First-principles data

zinc blende mercury(II) selenide (space group F-43m, no. 216), (110)-oriented surface, 19.9 Å thick by r²SCAN → electron affinity χ 5.4 eV
TiSnS4 (space group P3m1), neutral S interstitial, 24-atom cell, from the pure elements by DFT-LDA → energy of formation 0.5 eV